Compound, Space group, Case, Method, Mean Fermi velocity [×10⁵ m/s]
BaIn, "Cmcm, #63", "r²SCAN meta-GGA geometry, axes labelled b, a, c from longest to shortest", DFT (PBEsol), 4.72
La3Os, "Pnma, #62", "r²SCAN meta-GGA geometry, axes labelled b, a, c from longest to shortest", HSE06 hybrid DFT, 2.34
NiPdSi, "P-62m, #189", r2SCAN-relaxed structure, LAK, 5.45
HfCuSi2, "P4/nmm, #129", r2SCAN-relaxed structure, HSE06 hybrid DFT, 7.37
ZrMoSi, "Pnma, #62", "at the r2SCAN equilibrium geometry, lattice constants ordered b < a < c", r2SCAN meta-GGA, 3.96
fluorite-type LaH2, Fm-3m, r2SCAN structure, r²SCAN + SOC, 5.60
Li2ZnSi, "P63/mmc, #194", r2SCAN-relaxed structure, r2SCAN meta-GGA, 7.77
antiperovskite Sc3InN, "Pm-3m, #221", r2SCAN-relaxed structure, LAK, 3.56